crystal; symmetry; case; method; remark; result
the reaction SiCl3* → SiCl2* + Cl* on Si-terminated NiSi2(111) precovered with 7.8 O per nm²; -; 1.15 nm² cell; r2SCAN+rVV10//rev-vdW-DF2; "the same calculation in rev-vdW-DF2 missed its lab check on clean surfaces' barriers; the layer has a lower arrangement that the search missed; the surface itself rearranges; counts from the reactant's rearranged layer; the search may have missed a lower arrangement of the layer; may include a further rebuilding of the surface"; ΔEa,app (covered − clean), with gas-phase reference states -0.19 eV
Hf(OiPr)4 adsorbed on Si0.5Ge0.5(100)-(2×1), with one H on each dimer atom; -; coverage 0.41 per nm², reacted: its Hf on 1 Ge, 1 of its O on 1 Si, inserted into a surface bond, and in the surface 1 Ge-Si bond opened; rev-vdW-DF2//r2SCAN+rVV10; "not checked against measurements; one random arrangement of the alloy; counts from the monomer, though the vapour can be largely dimers; other products may be lower"; ΔE_ads, reactive, from the gas phase (exothermic < 0) -0.74 eV
hydroxylated m-HfO₂(1̄11) (2.3 terminal OH nm⁻², 2.3 bridging OH nm⁻²); -; "reaction O-Co(C5H5)* + H2O → O-Co(OH)* + CpH (co-reactant's ligand exchange; following O-H* + CoCp2 → O-Co(C5H5)* + CpH; the grafted Co is bonded to two O of the surface), 1.31 nm² surface cell"; transition-state theory on r2SCAN+rVV10; "this method missed its lab check on barriers; a spin crossing wasn't calculated; the barrier may be largely the molecule's release from another site; the products lie above the transition state"; "common logarithm of the barrier-crossing frequency per free site, in s⁻¹, from the gas at 1 Torr and 400 °C 3.9; lg(k/s⁻¹), adsorbed state → TS, at 100 °C -0.8; lg(k/s⁻¹), adsorbed state → TS, at 200 °C 2.1; lg(k/s⁻¹), adsorbed state → TS, at 300 °C 3.9; lg(k/s⁻¹), adsorbed state → TS, at 400 °C 5.3"
amorphous indium-zinc oxide (1:1 In:Zn); -; "Zn atom (bonded to 4 O; 3.45 Å from the defect) at interstitial H (charge +1; as a hydroxyl; nearest metals In at 2.6 Å, In at 2.7 Å, In at 2.7 Å, In at 2.8 Å and In at 2.9 Å)"; HSE06 on r2SCAN geometries; "such values missed their lab check; a learned potential made the glass"; ⁶⁷Zn C_Q 18.1 MHz
AlN(0001), with OH on three in four of the top Al atoms and H2O on the rest; -; "band of the Al-O stretch of OH bonded to Al (mixed with the bend of OH bonded to Al; motion of the slab's own bonds; the higher in wavenumber of 2 such; 2 modes per cell), 1.0 nm² cell"; r2SCAN+rVV10; "the slab has an unscreened polarization field; noisy force constants"; "Cartesian IFC between the bonded atoms in the bond direction 16.7 eV/Å²; proportion of the band due to the named motion 37 %"
4H-silicon carbide; P6₃mc; Mo dopant on a Si site (MoSi), 4H polytype, charge 0, spin 1, on the quasi-cubic site of Si, about C3v symmetry, nucleus: C with 4 Si at 1.88 to 1.89 Å, 4.35 Å from the atom with the most spin, mean of 6 alike; HSE; -; "carbon-13 contact hyperfine coupling 1.43 MHz; axial component b of the carbon-13 hyperfine tensor (A∥ = a + 2b) 0.31 MHz; N↑ − N↓ in the atom's Voronoi cell 0.003 electrons; p-orbital spin population in the atom's PAW sphere 0.001 electrons"
the reaction MoO2(CH3C(O)CHC(CH2)O)(acac)* → MoO2(acac)* + CH3C(O)CHC(CH2)O* on Mo(111); -; acac: acetylacetonate; harmonic transition-state theory on r2SCAN+rVV10//rev-vdW-DF2; the same calculation in rev-vdW-DF2 missed its lab check on barriers; log10 k_fwd (s⁻¹) at 400 °C 9.6
β-Si₃N₄(0001) surface with 6.0 NH₂/nm² and 6.0 NH/nm²; -; "reaction Si-N-H* + BCl3 → Si-N-BCl2* + HCl (next cycle's ligand exchange; following N-H* + SiCl4 → N-SiCl3* + HCl and then N-SiCl3* + NH3 → N-SiCl2(NH2)* + HCl and then N-SiCl2(NH2)* + NH3 → N-SiCl(NH2)2* + HCl and then N-SiCl(NH2)2* + NH3 → N-Si(NH2)3* + HCl; the grafted Si is bonded to one NH of the surface), 1.50 nm² supercell"; transition-state theory on HSE06-D3(BJ)//r2SCAN+rVV10 with a ωB97M-V cluster correction; "r2SCAN+rVV10 missed its lab check on barriers; the products lie above the transition state; this method's largest rise lies between other states"; "log10(kf/s⁻¹) at 100 °C starting from the adsorbed pre-reaction complex -0.8; log10(kf/s⁻¹) at 200 °C starting from the adsorbed pre-reaction complex 2.2; log10(kf/s⁻¹) at 300 °C starting from the adsorbed pre-reaction complex 4.1; log10(kf/s⁻¹) at 400 °C starting from the adsorbed pre-reaction complex 5.5"
polar-face SiO₂/4H-SiC interface model 4; -; "C atom (bonded to 1 C at 1.52 Å and 3 Si at 1.96 to 2.01 Å; 1.6 Å from the defect's centre; 1.3 Å into the 4H-SiC from the interface at the Si face (0001) of 4H-SiC) at a regular C-C bond with added F (charge +1; 0.2 Å into the 4H-SiC from the interface at the Si face (0001) of 4H-SiC) in a stack"; r2SCAN ΔSCF on HSE06 geometries; "atoms' shifts narrowly missed their lab check; one small model of the interface; the passivant doesn't stay bonded at the defect; a bond of the stack has broken; the named bond stays whole, and another breaks"; C 1s chemical shift relative to the same atom in the absence of the defect 0.98 eV
hydrogen adatom on fluorine-precovered iridium (211) (12.8 × 10¹⁴ F atoms/cm²); -; surface cell area 1.09 nm²; optB88-vdW//rev-vdW-DF2; the same calculation in rev-vdW-DF2 missed its lab check on clean surfaces; "formation energy relative to H₂(g) -0.22 eV; change in adsorption energy relative to the clean surface (positive = weaker binding) 0.50 eV"
amorphous indium gallium zinc oxide with an atomic ratio of In:Ga:Zn = 10:1:1; -; "In atom (bonded to 6 O; 3.90 Å from the defect) at an O vacancy (charge 0; the missing O was bonded to 2 In and 1 Ga; nearest metals Ga at 1.5 Å, In at 1.6 Å, In at 2.3 Å, In at 3.2 Å and In at 3.5 Å)"; HSE06 on r2SCAN geometries; "such values missed their lab check, which had only other elements; a learned potential made the glass"; indium-115 quadrupolar coupling C_Q -179 MHz
amorphous indium-zinc oxide (1:2 In:Zn); -; "Zn atom (neighbours O at 1.94, 2.02, 2.05 and 2.23 Å; H at 1.66 Å; nearest metal In at 2.90 Å; 1.66 Å from the defect) at an O vacancy holding two H (charge 0; as two H on metals; the missing O was bonded to 2 In and 1 Zn; nearest metals Zn at 1.8 Å, In at 1.9 Å, In at 2.4 Å, In at 3.1 Å and Zn at 3.6 Å)"; HSE06 on r2SCAN geometries; "such values missed their lab check; a learned potential made the glass"; "⁶⁷Zn C_Q -8.3 MHz; quadrupole asymmetry parameter η 0.69"
gallium(III) nitride (GaN); -; Si–Zn complex (SiGa–ZnGa), charge 0, C1 symmetry, local vibrational mode: the 4th highest of 8, mainly a stretch of N-Si; r²SCAN; may lie within the host's longitudinal optical band; harmonic vibrational frequency shift on substituting ³⁰Si for the defect's ²⁸Si -4.4 cm⁻¹
bixbyite yttria; -; Sb dopant on an Y site (SbY), 6-fold O-coordinated Y site, mean distance 2.28 Å, total magnetic moment 0 μB for q = -2 and 1 μB for q = -3; DD-r2SCAN; "it has rearranged away from the named sites; one charge is never the lowest (negative U)"; "generalized coordinate change ΔQ, charge states -2/-3 8.70 amu^½ Å; max. atomic displacement, -2/-3 0.72 Å"
O vacancy near the Al₂O₃/In-terminated InP(001) interface; -; 0.1 Å into the amorphous Al2O3 from interface 1, the upper cation-terminated (001) face of InP against Al2O3, at a site bonded to 1 Al + 2 In; HISS; "one site in one model; includes a wider rearrangement of the stack; not converged with the cell's size; a charge may be bound only by the small cell; the same calculation in HSE06 missed its lab check"; spacing of the (q/q−1) and (q+1/q) charge transition levels, U_eff = ε(q/q−1) − ε(q+1/q), at q = 0 1.64 eV
amorphous indium gallium zinc oxide with an atomic ratio of In:Ga:Zn = 5:1:6; -; In atom (bonded to 5 O at 2.00 to 2.39 Å), sample 7, generated by quenching, no defect introduced; LAK on r2SCAN geometries; "such values missed their lab check, which had only other elements; a learned potential made the glass; the sign means little, as η is near 1"; indium-115 quadrupolar coupling C_Q -393 MHz